tetragonal Nb8Pb [I4/mmm] by rMS-RPBEl -> DOS near E_F (about ±0.2 eV) 1.125 states/eV per atom
tetragonal CSe2 (carbon diselenide) [P4_2/mnm], at 3 gigapascals by r2SCAN+D3(BJ) (remark: doubtful) -> hole effective mass (harmonic mean over directions) 0.539 mₑ